Computed values

hexagonal AlW in P-6m2
functional: rSCAN
volume: 15 Å³ per atom